[DFT-r2SCAN] La4Pt3Te (lanthanum platinum telluride) [P63/mmc, no. 194]: interband ε2 (0.5 eV) = 74, interband ε2 (0.75 eV) = 49, interband ε2 (1 eV) = 23, interband ε2 (1.25 eV) = 23, interband ε2 (1.5 eV) = 27, interband ε2 (2 eV) = 8.8